Simulation summary

Calculations on Ta(110) with a top layer of composition Ta0.75In0.25 with r2SCAN+rVV10 (remark: the added element's arrangement is assumed) yield a d-band centre of top-layer Ta with respect to E_F of 1.18 eV.

With rev-vdW-DF2, we obtain for θ-TaN(0001), with a full layer of NH in the places of the next N (remark: an idealized termination) a d-band centre of top-layer Ta with respect to E_F of 2.07 eV.